Simulation summary

When a (001)-oriented α-cristobalite-like carbon dioxide surface (P4_12_12) (t_film = 8.5 Å) is calculated with DFT-LDA, the electron affinity is 3.92 eV.
Experimentally, HfO2 (phase not stated) has an electron affinity of 2.5 eV. When the (001) surface of rutile HfO2 (P42/mnm) (4.8 Å film) is calculated with HSE06@PBE, the electron affinity is 1.94 eV.
When a sheet of WSSe is calculated with GGA-PBEsol (remark: doubtful), the electron affinity is 3.29 eV.
We ran GGA-PBE on a (010)-oriented ordered GaAs0.8Sb0.2 surface (Cm) (t_film = 6.2 Å) and found that its electron affinity is 4.62 eV.